Calculations on a surface Al atom (bonded to 3 O, and to F of the adsorbate; 0.7 Å above the adsorbate-free surface's top heavy atom) beside reacted CF2 (split into CF (on Al and O) and F (on Al)) on bare (0001) surface of α-Al2O3 (surface coverage 0.73 nm⁻²) with r2SCAN+rVV10 (remark: other products may be lower) yield a smallest bonded Al–O distance of 1.72 Å, a longest Al–O bond of 2.01 Å and a surface–adsorbate Al–F bond length of 1.65 Å.